{"formula": "reaction MoO(PhEt)* → MoO* + PhEt* on Mo(110)", "case": "PhEt: ethylbenzene", "xc": "optB88-vdW//rev-vdW-DF2", "remark": "the same calculation in rev-vdW-DF2 missed its lab check; the saddle has no imaginary mode on a rigid slab", "forward barrier E_a,fwd, referenced to the adsorbed reactant [eV]": 0.60}
{"formula": "the reaction Ir(acac)(CO)2* → Ir(CH3C(O)CC(CH3)O)(CO)2* + H* on Ir(111) precovered with 5.6 CO per nm²", "case": "1.61 nm² cell, acac: acetylacetonate", "xc": "harmonic transition-state theory on r²SCAN+rVV10//rev-vdW-DF2", "remark": "the same calculation in rev-vdW-DF2 missed its lab check on clean surfaces' barriers", "log10 k_fwd (s⁻¹) at 200 °C": 3.2, "log10 k_fwd (s⁻¹) at 300 °C": 4.8, "log10 k_fwd (s⁻¹) at 400 °C": 5.9, "log10 of the backward rate constant in site⁻¹ s⁻¹ at 300 °C and unit coverages": -1.1, "log10 of the reactive sticking coefficient at 300 °C, neglecting site blocking by the layer": 0.0}
{"formula": "adsorbed PCl3 on alpha-quartz SiO2(0001), 9.7 geminal SiOH/nm²", "case": "coverage 0.70 per nm², intact", "xc": "r²SCAN+rVV10", "adsorbate net charge from Bader analysis [e]": 0.00, "adsorbate-induced shift of the vacuum level [eV]": 0.05}
{"formula": "cubic ScAl", "sg": "Pm-3m", "case": "point defect Cl_i, most stable site, Cl next to 2 Al and 4 Sc", "xc": "r2SCAN", "remark": "rough, from a coarse k-mesh", "V_rel [Å3]": 23.8}
{"formula": "bare α-MoO3(010)", "case": "ligand transfer O* + COF2 → O-COF* + F*, which hands F to a top Mo atom (originally bonded to 6 O), 1.29 nm² cell", "xc": "ωB97M-V//r²SCAN+rVV10", "remark": "not checked against measurements; the slab may be too thin", "intrinsic activation energy (relative to the adsorbed reactant) [eV]": 1.86, "relative energy of the transition state, with the separated reactants as zero [eV]": 1.58, "E_b,rev [eV]": 1.18, "effective barrier, defined as the largest rise from any state to a later state [eV]": 1.86}
{"formula": "amorphous indium zinc oxide with an atomic In:Zn ratio of 1:3", "case": "O atom (neighbours Zn at 1.96 Å (which has 4 O), Zn at 2.02 Å (4 O), Zn at 2.03 Å (4 O), In at 2.13 Å (5 O)), defect-free, quenched sample 1, 1 eV broadening, energy scale calibrated to ZnO's measured peak", "xc": "LAK with a full core hole on r²SCAN geometries", "remark": "not checked against measurements; a learned potential made the glass", "σ_peak (O K-edge absorption, 1st of 4 peaks) [Mb]": 0.86, "O K-edge XAS peak cross-section (peak 2 of 4) [Mb]": 0.82, "σ_abs at the 3rd of 4 O K-edge peaks [Mb]": 0.59, "O K-edge XAS peak cross-section (peak 4 of 4) [Mb]": 0.44}
{"formula": "single gas-phase pair of neutral Ru and Bi atoms", "case": "lowest electronic state found, the interaction energy over the bare nuclei's repulsion", "xc": "scalar-relativistic r²SCAN", "remark": "not checked against measurements; lacks spin-orbit coupling, which matters here", "interatomic screening function at 2 Å separation": 5.25e-05, "interatomic screening function at 2.2 Å separation": -4.7e-05, "interatomic screening function at 2.4 Å separation": -8.54e-05}
{"formula": "[AsO2(HO2)(OH)]− in water", "case": "tetrahedral, singlet, ligand bound by 1 O, protonated at O; ligand, in any protonation state: peroxide", "xc": "ωB97M-V/SMD//B3LYP-D4 with no outer waters", "highest occupied MO energy [eV]": -10.378, "lowest virtual orbital energy ε_L (possibly a diffuse state) [eV]": 0.770, "implicit solvation energy [kJ mol⁻¹]": -319.0, "molecular dipole moment referenced to the center of mass [D]": 7.51}
{"formula": "amorphous gallium zinc oxide (Ga:Zn = 1:1 in atomic ratio) with interstitial hydrogen", "case": "162-atom sample no. 1, Fermi level at the conduction band minimum, against ½H2", "xc": "HSE06 (relaxed in HSE06)", "remark": "a learned potential made the glass; not checked against measurements", "minimum formation energy among the sites for charge +1 [eV]": -0.41, "ΔE_f(q = -1) at the lowest-energy site, with q = -1 limited to the hydride [eV]": -0.21}
{"formula": "bare W(100) surface", "case": "one impact of a neutral 25 eV He atom, incident along the normal, on a line that passes 0.35 Å from W 1.5 Å below the top and 1.87 Å from W 3.1 Å below the top, slab at 0 K, depths below the host's highest atom, negative above it", "xc": "r²SCAN molecular dynamics", "remark": "one trajectory, not a mean", "slab KE at t = 0.4 fs [eV]": 0.00, "slab KE at t = 2.3 fs [eV]": 0.00, "slab KE at t = 4.1 fs [eV]": 0.00, "slab KE at t = 6.1 fs [eV]": 0.00, "slab KE at t = 8.1 fs [eV]": 0.00, "slab KE at t = 10.2 fs [eV]": 0.08}
{"formula": "gas-phase dissociation Zn(OH)(Me-amd) → Zn(Me-amd) + OH", "case": "Me-amd: N,N'-dimethylacetamidinato", "xc": "PBE0-D3(BJ)//ωB97X-D3(BJ)", "remark": "not checked against measurements", "dissociation energy at 0 K [eV]": 4.11}
{"formula": "gas-phase reaction HN(CH3)2 + SiH(OSiH3)3 → H2 + Si(OSiH3)3(N(CH3)2)", "case": "second reactant: a molecular model of a hydride; surface modeled: silica", "xc": "ωB97M-V//ωB97X-D3(BJ)", "remark": "not checked against measurements", "activation enthalpy at 298 K relative to the separated reactants on the singlet surface [kJ mol⁻¹]": 101.1}
{"formula": "chlorinated α-Al2O3(0001), with 5.1 terminal Cl and 5.1 bridging OH per nm²", "case": "etch step *AlCl + *OH + HCl(g) → *AlCl-Cl + H2O(g) (HCl turning OH into H2O), 1.37 nm² cell", "xc": "r²SCAN+rVV10", "remark": "not checked against measurements", "intrinsic activation energy (relative to the adsorbed reactant) [eV]": 1.38, "relative energy of the transition state, with the separated reactants as zero [eV]": 1.19}
{"formula": "silicon oxycarbide (amorphous, 9 at% C, 0 at% H, model formula Si42C10O64)", "case": "reaction Si-O + H2 → Si-H + H-O of one molecule with one Si-O bond, at one 1.7 Å bond picked for a low transition state, with the attacked Si bonded to 3 O and 1 C, and the leaving O to 2 Si at an angle of 125° to the bond", "xc": "PBE0-D3(BJ) on r²SCAN+rVV10 geometries", "remark": "the same calculation in r2SCAN+rVV10 missed its lab check on reaction energies; the glass is a bond-switching model", "reaction energy relative to the gas-phase molecule and the pristine glass (negative = exothermic) [eV]": -0.61}
{"formula": "AlN(0001), with NH2 on three in four of the top Al atoms and NH3 on the rest", "case": "C atom (in C5HF6O2, which has no bond to the surface; bonded to H and 2 C) of reacted hexafluoroacetylacetone (enol) (split into C5HF6O2 (with no bond to the surface) and H (on N)), coverage 1.00 per nm²", "xc": "r²SCAN+rVV10", "remark": "the slab has an unscreened polarization field; other products may be lower", "C-H bond distance [Å]": 1.08, "minimum bond distance r_min(C–C) [Å]": 1.39, "maximum C–C bond length [Å]": 1.41, "height above the topmost non-hydrogen atom of the adsorbate-free surface [Å]": 3.3}
{"formula": "hcp Ru", "sg": "P63/mmc", "case": "Re on Ru's site next to a vacancy of Ru, in the lowest form on its migration path", "xc": "RPBE", "remark": "a rival form or path lies close; the same calculation in PBEsol missed its lab check", "V_rel [Å3]": -3.0}
{"formula": "gas-phase dissociation Cu(OMe) → Cu + OCH3", "xc": "PBE0-D3(BJ)//ωB97X-D3(BJ)", "remark": "not checked against measurements", "dissociation energy at 0 K [eV]": 2.23}
{"formula": "[Ga(NH3)3(H2O)3]3+ cation in aqueous media", "case": "octahedral, singlet", "xc": "ωB97M-V/SMD//B3LYP-D4 with no outer waters", "highest occupied MO energy [eV]": -12.640, "lowest virtual orbital energy ε_L (possibly a diffuse state) [eV]": 0.160, "implicit solvation energy [kJ mol⁻¹]": -1901.4, "molecular dipole moment referenced to the center of mass [D]": 1.83}
{"formula": "AB-type thermal ALD of Rh on Rh(111) (A = [RhCl(PF3)2]2, B = H2O)", "case": "doses: 10 Pa for 2 s then 100 Pa for 10 s, with 5 s purges", "xc": "a mean-field microkinetic model on r²SCAN+rVV10//rev-vdW-DF2 (worse than guessing on published processes)", "remark": "this model missed its lab check; the slab's lower magnetic state isn't used; no growth of Rh, with solid Rh2O3 favoured; that may be false, as this functional puts deposition too far uphill", "net areal density of Rh atoms added per cycle at 300 °C [atoms/nm²]": 0.00, "net areal density of Rh atoms added per cycle at 400 °C [atoms/nm²]": 0.036}
{"formula": "Cu native-oxide surrogate, Cu2O(100) with 5.6 bridging OH per square nanometer", "case": "Hf(NO3)4 adsorbed, 1.43 nm² cell", "xc": "optB88-vdW//r²SCAN+rVV10", "remark": "not checked against measurements", "molecular E_ads, negative for exothermic adsorption [eV]": -1.72}
{"formula": "orthorhombic silicon carbodiimide nitride", "sg": "Aea2", "case": "point defect Mg_Si", "xc": "HSE06", "zero-phonon energy for electron capture at a centre of charge -1 [eV]": 4.27, "lattice relaxation energy for electron capture by the -1 charge state [eV]": 1.05, "mean phonon energy ħω for electron capture at q = -1 [meV]": 100, "lower bound on the Huang–Rhys factor S for electron capture in charge state -1": 10.5, "classical activation energy for non-radiative electron capture by a centre of charge -1 [eV]": 2.47, "luminescence peak if a centre of charge -1 captures an electron radiatively [eV]": 3.22}
{"formula": "MoO2Br2* → MoO2Br* + Br* on O-precovered, Si-terminated tetragonal MoSi2(112) (12.1 O/nm²)", "case": "1.24 nm² cell", "xc": "RPBE//rev-vdW-DF2", "remark": "the layer has a lower arrangement that the search missed; the surface itself rearranges; the layer rearranges into a higher form than its reference, and a lower one may exist; may include a further rebuilding of the surface", "transition-state energy relative to the gas-phase reactant [eV]": 2.46}
{"formula": "surface decomposition of SiHI* to SiI* + H* on the Si termination of CoSi2(111)", "xc": "harmonic transition-state theory on optB88-vdW//rev-vdW-DF2", "remark": "the same calculation in rev-vdW-DF2 missed its lab check on barriers", "log10 k_fwd (s⁻¹) at 200 °C": 5.8, "log10 k_fwd (s⁻¹) at 300 °C": 7.1, "log10 k_fwd (s⁻¹) at 400 °C": 8.1, "log10 of the backward rate constant in site⁻¹ s⁻¹ at 300 °C and unit coverages": 7.3}
{"formula": "rhombohedral yttrium oxyfluoride", "case": "point defect Mo_Y", "xc": "DD-RSH-CAM", "PL band width W(300 K) for electron capture by the +2 state [eV]": 0.84}